## Cu2LaSb2 in Cmme, #67
DFT (LDA) results
electronic DOS in a window of about ±0.4 eV centered on the Fermi energy: 0.293 states/eV per atom

## Hg4Ni in Im-3m, #229
DFT-PBEsol results
electronic DOS in a window of about ±0.4 eV centered on the Fermi energy: 0.290 states/eV per atom